monoclinic HfO<sub>2</sub> (P2<sub>1</sub>/c), rhodium substitutional on hafnium, spin magnetic moments of 1 and 0 μB in charge states 0 and -1, respectively by r2SCAN + one-dimensional multiphonon theory with HSE06 coupling (remark: the host also self-traps holes; from an extrapolated curve; other routes probably dominate; such values missed their lab check badly, and real capture can be far faster) -> direct non-radiative multiphonon capture cross-section for holes at room temperature, defect initially in charge state -1 6.3e-16 cm²